SiO$_2$ layer on Si$_{0.75}$Ge$_{0.25}$(001) strained to match silicon in-plane, Si dangling bond (backed by two Si and one Ge, a model of the Pb1 centre) near the interface, 1.0 Å into the Si0.75Ge0.25 from interface 1, total charge 0, reaction: Si-H + NH3 → Si-NH2 + H2
functional: DFT-HSE06
remark: one path at one site in one model; the bonds that change differ from those named; an end point may not be fully relaxed; the path dips below its start; not checked against measurements
E(initial) w.r.t. isolated passivated site (q = 0) + gas-phase NH$_3$: 0.05 eV

MgZnO$_2$ in Pmc2$_1$, orthorhombic, Re incorporated on the Zn sublattice (Re$_{Zn}$), chemically ordered alloy, growth conditions giving the lowest formation energy, Δμ(Re) = 0 eV, Δμ(Zn) = -0.82 eV with respect to elemental Re and Zn
functional: r2SCAN with HSE06 band edges
remark: the host itself is unstable; the chemical potentials are unsure; an unsure finite-size correction; not checked against measurements
formation energy at the VBM for charge state +4: -4.20 eV
formation energy at the VBM for charge state +3: -4.12 eV
defect formation energy at mid-gap: 1.68 eV

alpha-quartz silica, pair made of Li at an interstitial site and N incorporated on the O sublattice (Li$_{i}$–N$_{O}$), total magnetic moment 1 μB for q = -1 and 0 μB for q = -2, metastable configuration at q = -1
functional: DFT-HSE06
remark: one charge is never the lowest (negative U); the pair isn't bound at some charges; from an extrapolated curve; such values missed their lab check
Franck–Condon relaxation energy in charge state -2 after a vertical transition from charge state -1: 2.98 eV

isolated Au adatom on Re(0001)
functional: RPBE
remark: the same calculation in r2SCAN+rVV10 missed its lab check on metal adatoms
adatom adsorption energy E$_{ads}$ (gas-phase atom as zero, negative if bound): -2.908 eV

adsorbed Al(CH$_3$)$_2$Cl on Al$_3$Sc(111) (mixed Al/Sc termination, Cl precoverage 8.6 nm⁻²), A = 1.16 nm²
functional: rev-vdW-DF2
remark: an adsorbed state may be short-lived
d(Al–C) in the adsorbate: 1.95 Å
d(Al–Cl) in the adsorbate: 2.13 Å

4H-silicon carbide, Y incorporated on the Si sublattice (Y$_{Si}$), at a cubic (k) Si lattice site, total spin moment 1 μB in the 0 charge state and 0 μB in the -1 charge state
functional: DFT-r2SCAN
remark: from an extrapolated curve; such barriers missed their lab check, and real ones can be far lower
classical barrier for hole capture at charge state -1 (configuration-coordinate diagram): 0.12 eV

monoclinic hafnium oxide, pair made of N at an interstitial site and Ti incorporated on the Hf sublattice (N$_{i}$–Ti$_{Hf}$), charge +3, atom: N with 3 O at 1.40 to 1.44 Å, 1 Ti at 2.29 Å and 2 Hf at 2.84 to 2.88 Å, part of the defect
functional: DFT-r2SCAN
ground-state partial charge on nitrogen from Bader analysis: 0.44 e

Cl_O in amorphous In-Ga-Zn-O (In:Ga:Zn = 1:3:6), avg. over sites
functional: HSE06 (relaxed in HSE06)
remark: a learned potential made the glass; not checked against measurements; some of the neutral vacancies are shallow in r2SCAN, and may ionise in a larger cell
Fermi level, counted upwards from the conduction band minimum, at which the ion takes two electrons and parts into a neutral O vacancy and a distant ion (charge +1): 0.26 eV

pristine TiN(100), ordered monolayer of the amine C10H6F17N (R-NH2 → RNH2*, R = 1H,1H,2H,2H-perfluorodecyl), 2.8 molecules/nm², 1 per cell
functional: r2SCAN+rVV10 on rev-vdW-DF2 geometries
remark: not checked against measurements
ΔE$_{rxn}$ per molecule (vs uncoated surface + gas, negative if favourable): -1.77 eV
work function Φ of the uncoated substrate: 2.79 eV

amorphous In-Ga oxide (In:Ga = 1:2), O atom (bonded to 3 Ga; 2.89 Å from the defect) at an O vacancy (charge 0; the missing O was bonded to 3 Ga; nearest metals Ga at 1.5 Å, In at 2.2 Å, Ga at 2.8 Å, Ga at 2.9 Å and Ga at 3.4 Å)
functional: DFT-r2SCAN
remark: not checked against measurements; a learned potential made the glass; with the core hole its sign may differ
O 1s binding energy shift in the initial-state approximation, relative to the O mean in the pristine film: -0.04 eV
defect-induced initial-state shift in the O 1s binding energy of the same atom: -0.11 eV

Ta$_2$AlC in P6$_3$/mmc, hexagonal, vacancy-assisted Sc migration, from substitutional Sc on the Al sublattice plus an Al vacancy, the most stable pair having Sc on an Ta site
functional: optB86b-vdW on r2SCAN geometries
remark: the same calculation in r2SCAN missed its lab check
extrinsic diffusion activation energy (fixed vacancy concentration): 1.01 eV

cubic scandium oxide, interstitial Pt diffusion, path: the lowest for long-range travel, charge +2
functional: DFT-HSE06
remark: not checked against measurements
migration energy barrier: 1.32 eV

bare Si0.5Ge0.5(100), with buckled dimers (p(2×2)), Al atom (bonded to 3 Cl, and to Ge of the surface) of intact adsorbed AlCl3, coverage 0.82 per nm²
functional: r2SCAN on r2SCAN+rVV10 geometries
remark: one random arrangement of the alloy
initial-state Bader charge of Al (no core hole): 2.25 e
Bader charge of Al with the core hole (hole charge included): 1.83 e
ΔN$_{Bader}$ of the adsorbate (core-hole state minus ground state, overestimates charge transfer): 0.93

amorphous indium gallium oxide with an atomic In:Ga ratio of 1:5, interstitial H (charge 0; as H on metal; nearest metals Ga at 2.2 Å, In at 2.8 Å, Ga at 2.8 Å, Ga at 3.0 Å and Ga at 3.1 Å)
functional: DFT-HSE06
remark: not checked against measurements; a learned potential made the glass; the structure isn't a minimum in HSE06
energy relative to the mean of the two neighbouring charge states, positive if this form is never stable, counting only the hydride at -1: 1.88 eV

rutile tin dioxide, Hg incorporated on the Sn sublattice (Hg$_{Sn}$), charge 0, spin 1, about D2h symmetry, nucleus: Sn with 6 O at 2.05 to 2.07 Å, 3.75 Å from the atom with the most spin, mean of 4 alike
functional: DFT-HSE06
site spin magnetisation (Voronoi-cell integration): 0.000 electrons
site-projected net spin of s character (PAW sphere): -0.002 electrons
integrated p spin density inside the atomic PAW sphere: -0.001 electrons
N$_d$↑ − N$_d$↓ in the atom's PAW sphere: 0.003 electrons
f-electron spin density integrated over the atomic PAW sphere: 0.001 electrons

amorphous In-Zn oxide (In:Zn = 1:1), H atom (of a hydroxyl; nearest O at 0.972 and 1.94 Å; its O has Zn at 2.06 Å (which has 5 O), Zn at 2.14 Å (6 O), In at 2.18 Å (6 O)) at interstitial H (charge +1; as a hydroxyl; nearest metals Zn at 2.5 Å, Zn at 2.5 Å, Zn at 2.5 Å, In at 2.7 Å and In at 2.8 Å)
functional: HSE06 on r2SCAN geometries
remark: such values missed their lab check, which had only other elements; a learned potential made the glass; includes a lasting rearrangement of the glass
²H quadrupole coupling C_Q (eQV_zz/h): 0.270 MHz
electric field gradient asymmetry parameter: 0.01

polar orthorhombic (Pca21) Hf0.5Zr0.5O2 with Zn on 3.12% of the cation sites and compensating vacancies on 1.56% of the O sites, (001) film at +2% biaxial strain, one quasi-random Zr16Hf15ZnO63 cell, uniform polarization reversal with the polar and spacer layers swapping roles
functional: HSE06 on r2SCAN+rVV10 geometries
calculated band gap (at the transition state): 5.10 eV

gas-phase ligand exchange between Al(CH$_3$)$_2$Cl and SiH(CH$_3$)$_3$ to form AlH(CH$_3$)$_2$ and SiCl(CH$_3$)$_3$
functional: r2SCAN-D4//ωB97X-D3(BJ)
remark: not checked against measurements
298 K reaction enthalpy: 60.0 kJ/mol

clean Co(0001) surface, W atom (bonded to 6 F, and to Co of the surface) of intact adsorbed WF6, 1.19 nm⁻² coverage
functional: r2SCAN ΔSCF on r2SCAN+rVV10 geometries
remark: its lab check passed, but had no case like this; partly dissociated, with a bond stretched by over 18%; its calibration, in a metal, may not carry over; about the mean of a spin-split line; less sure for a transition metal in a compound
W 4f7/2 binding energy (referenced to the Fermi level, calibrated to one measured line): 33.80 eV

beta-Ga2O3 in C2/m, C on O's site next to Zn on Ga's site, charge 0, spin 1/2, on the Ga site with 4 O at a mean 1.84 Å and the O site with 3 Ga at a mean 1.87 Å, about C1 symmetry, nucleus: Ga with 4 O at 1.92 to 2.18 Å and 1 C at 2.00 Å, 2.0 Å from the atom with the most spin
functional: DFT-HSE06
⁶⁹Ga quadrupole coupling constant: -41.8 MHz
asymmetry parameter η: 0.52
site spin magnetisation (Voronoi-cell integration): 0.003 electrons
site-projected net spin of s character (PAW sphere): -0.004 electrons
integrated p spin density inside the atomic PAW sphere: -0.001 electrons
N$_d$↑ − N$_d$↓ in the atom's PAW sphere: 0.005 electrons

the transition state of the gas-phase protolysis Ta(OH)3Br2 + H2O → Ta(OH)4Br + HBr, singlet path, step 1 of 2
functional: ωB97X-D3(BJ)
Ta-Br internuclear distance for the bond broken in going from reactants to products: 3.46 Å
Mayer bond order of the Ta–Br bond broken in the reaction: 0.25
H-O internuclear distance for the bond broken in going from reactants to products: 1.02 Å
Mayer bond order of the H–O bond broken in the reaction: 0.80
d(Ta–O) for the bond formed by the reaction: 2.20 Å
Mayer bond order of the Ta–O bond formed in the reaction: 0.49

rhombohedral Bi2Se3 in R-3m, interstitial Li, with the pure elements as reservoirs
functional: DFT-HSE06
remark: a lower state may be missing; not checked against measurements
defect formation energy at mid-gap: -1.86 eV
q minimizing the formation energy E$_f$(q) at E$_F$ = E$_g$/2 above the VBM: 1 e
formation energy at the VBM for charge state +1: -2.28 eV

CF$_2$ on AlN(10-10) with each top-layer Al capped by one F and each top-layer N by one H, molecular adsorbate, areal density 1.08 nm⁻²
functional: r2SCAN+rVV10
remark: at best metastable, as a reacted form is lower in r2SCAN+rVV10
surface deformation energy: 0.02 eV
E(adsorbate in adsorbed geometry) − E(relaxed free adsorbate): 0.01 eV
ΔE$_{int}$ of the deformed adsorbate and slab: -0.46 eV
adsorption energy contribution from nonlocal vdW correlation: -0.14 eV
ΔZPE_ads: 0.03 eV
maximum harmonic frequency of the adsorbate: 1253 cm-1

Nb$_4$N$_3$ in I4/mmm, tetragonal, Zn incorporated on the N sublattice (Zn$_{N}$), most stable of the symmetry-inequivalent sites
functional: optB86b-vdW on r2SCAN geometries
remark: not checked against measurements
heat of solution of zinc (references: bulk Zn, N$_2$): 6.41 eV